Simulation summary

| Compound | Space group | Case | Method | Remark | Result |
|---|---|---|---|---|---|
| LaMn₃Cr₄O₁₂ | Im-3 | - | r2SCAN+U (on a learned potential's structures, which DFT didn't relax again where its forces were small, with any size correction from that potential's own relaxations) | here with no correction for the supercell's size | activation energy for oxygen migration by the vacancy mechanism along the most favourable path 1.17 eV |
| RuGa₁₅Bi₈P₈ | C2 | - | r2SCAN+rVV10 | - | formation energy -0.15 eV/atom |
| Zr₂TiN₂ | C2/m | - | r²SCAN | - | minimum site-exchange energy of two unlike atoms 0.80 eV |
| MnRuSn₄ | I422 | - | r²SCAN | - | formation energy -0.07 eV/atom |
| (10-11) ZrTiInN surface | P-3m1 | - | r²SCAN | - | E_vac − E_F 3.89 eV |
| Ga2Ti5N3 | R-3m | dilute Ta solute | r²SCAN | - | solution enthalpy ΔH_sol of tantalum -0.13 eV; solution energy of Ta referenced to its chemical potential at saturation 0.39 eV; relaxation volume of the Ta solute 1.0 Å³ |
| ScTaC | P-3m1 | - | r²SCAN | - | maximum local magnetic moment 0.10 Bohr magnetons; magnetization 0.00 T; unsigned degree of spin polarisation at E_F 0.00 %; E(lowest non-FM order) − E(FM) -24 meV per magnetic atom |
| ordered Hg₀.₂₅Cd₀.₇₅O | Pm-3m | - | r²SCAN | - | formation energy -0.99 eV/atom |
| Tb₂Mg | I4/mmm | - | r2SCAN+rVV10 | - | shear modulus μ 22 GPa; Young's modulus (Y) 55 GPa |
| AgIr2O6 | P-31m | - | r²SCAN | - | maximum local magnetic moment 0.53 Bohr magnetons; magnetization 0.00 T; unsigned degree of spin polarisation at E_F 0.00 %; E(lowest non-FM order) − E(FM) -19 meV per magnetic atom |
| NiZnGa | P4/nmm | - | r2SCAN+rVV10 | - | formation energy -0.20 eV/atom |
| monoclinic hafnium oxide | P2₁/c | - | r²SCAN | - | depth of the hole polaron level 1.34 eV; STH binding energy 0.40 eV; depth of the self-trapped hole level on O 1.34 eV |
| BiIn4Te3 | I4/mmm | (100) surface | PET-MAD | - | MLIP molecular adsorption energy of H₂O (MLIP-relaxed structures) -0.45 eV |
| Mg2Al2Se5 | P-3m1 | scheme: MBD-FI, parts: layers | HSE06 without dispersion (on r2SCAN+rVV10's structures) | - | exfoliation energy E_exf at the HSE06 level with no vdW term -1.3 meV Å⁻² |
| Ag₂CuAsO₄ | P1 | C interstitial defect (Cᵢ) | r2SCAN, against HSE06's band edges | - | donor ionization energy 0.51 eV; deepest defect transition level, from the nearer of the VBM and CBM 0.51 eV |
| SrAg₂GeSe₄ | I-4 | - | HSE06 | - | total magnetic moment per atom 0.00 μB/atom |
| Hg2CdSe2S | P3m1 | - | the study of doping limits (r2SCAN+rVV10, against HSE06's band edges) | - | p-type doping limit relative to the valence band maximum -0.16 eV; n-type Fermi-level pinning position below the conduction band edge -0.73 eV; lesser of the p-type doping limit above E_V and the n-type doping limit below E_C -0.73 eV |
| Mg₆Cd₂O | Fm-3m | - | r2SCAN+rVV10 | - | average volume per atom 18.3 Å3/atom |
| ZrNbGe | I4/mmm | - | r²SCAN | - | average volume per atom 18.6 Å3/atom |
| CSe₁₅O₃₂ | Cm | - | HSE06+D3 | - | average volume per atom 14.2 Å3/atom |
| TaGa | P4/mmm | - | r²SCAN | - | total magnetic moment per atom 0.00 μB/atom |
| (1 0 -1) TiTa₅C₃ surface | C2/m | - | r²SCAN | - | surface energy γ 2.88 J m-2 |
| (1 3 0) BaTm₂O₄ surface | Cmcm | - | r²SCAN | 4f levels left out | E_vac − E_VBM 4.14 eV |
| Cs2CdTe2 | Ibam | - | HSE06+D3 | - | average volume per atom 42.8 Å3/atom |